Simulation summary

[AK13] NO₂ (nitrogen dioxide) in P1̄, at a pressure of 6 GPa (remark: doubtful): electron band mass = 3.36 m_e
[r2SCAN+D3(BJ)] C₂₆H₂₆Br₂N₂O₃ in P1̄ (remark: doubtful): electron band mass = 6.08 m_e
[DFT-LDA] Cu₃VS₃Te in R3m: electron band mass = 1.47 m_e
[rev-vdW-DF2] MgSn₂I₆ in C2/m: electron band mass = 0.42 m_e
[DFT (PBEsol)] LiTaPtZn in F4̄3m: electron band mass = 0.33 m_e
[r2SCAN meta-GGA] CaTiN₂ in P3m1: electron band mass = 2.25 m_e
[r2SCAN meta-GGA] CuCPS in R3m: electron band mass = 0.71 m_e
[DFT (PBEsol)] B₅AlN₄P₂ in R3: electron band mass = 0.78 m_e
[TASK] HCl in Pnma, at 6 GPa: electron band mass = 0.57 m_e
[MN15-L] B5H9 in I4mm: electron band mass = 1.35 m_e
[HSE06+D3(BJ)] GeH₃BCl₅PSi in P2₁/m, at a pressure of 1 GPa: electron band mass = 1.74 m_e
[GLLB-SC] BeSe in P63/mmc, at 4 GPa: electron band mass = 0.39 m_e
[WC] Na₂LiSbSe₄ in I4̄: electron band mass = 0.73 m_e
[rVV10] BiSe₂ (bismuth diselenide) in P1̄, at a pressure of 2 GPa (remark: doubtful: the gap is so narrow that the bands may be inverted): electron band mass = 0.10 m_e
[HSE06 hybrid DFT] PbCdZn2Se4 in P3m1: electron band mass = 0.72 m_e
[r2SCAN meta-GGA] Ba₂GeF₈ in C2/m: electron band mass = 0.66 m_e
[DFT (PBEsol)] Na₃SbO₄ (sodium orthoantimonate) in I4̄3m: electron band mass = 0.37 m_e
[TASK] BaSrBi4O8 in Cm: electron band mass = 0.47 m_e
[TASK] Cs₄RbAuO₂Te in P4/mmm: electron band mass = 1.01 m_e
[rVV10] C₁₆H₃₀Si₂ in P1̄, at a pressure of 0.5 GPa (remark: doubtful: two programs disagree under rVV10): electron band mass = 5.44 m_e
[DFT (PBEsol)] Y₄C₃ in I4̄3d, at a pressure of 1.5 GPa (remark: doubtful: the gap is so narrow that the bands may be inverted): electron band mass = 0.09 m_e
[r2SCAN meta-GGA] Zn3Ga2Se6 in R3, +2% biaxial strain in the (10-10) plane, other dimensions held: electron band mass = 0.17 m_e
[r2SCAN meta-GGA] YLuAl₂O₆ in P4/mmm: electron band mass = 0.47 m_e
[HSE06 hybrid DFT] AuCd₂GaS₄ in I4̄2m: electron band mass = 0.15 m_e
[mBEEF] LiCd₂GaS₄ in I4̄: electron band mass = 0.26 m_e
[DFT (PBEsol)] CaBi₂O₆ in P3̄1m: electron band mass = 0.33 m_e
[r2SCAN meta-GGA] Ag₂MgSiO₄ in I4̄, at a pressure of 8 GPa: electron band mass = 0.39 m_e
[DFT-LDA] CClN in I4mm: electron band mass = 1.03 m_e
[DFT (PBEsol)] 2H-BaNiO3 in P63/mmc: electron band mass = 1.28 m_e
[AM05] Li4Cl2IBr in I-4: electron band mass = 0.46 m_e
[DFT (PBEsol)] TlZnSbBr₆ in P312: electron band mass = 1.14 m_e
[r2SCAN+D3(BJ)] C10F8 in P21/c, at 0.5 GPa (remark: doubtful): electron band mass = 6.84 m_e